First-principles data

compound  symmetry  theory  formation enthalpy [eV per atom]
AlPd5Sb  P4/mmm, tetragonal  r²SCAN  -0.58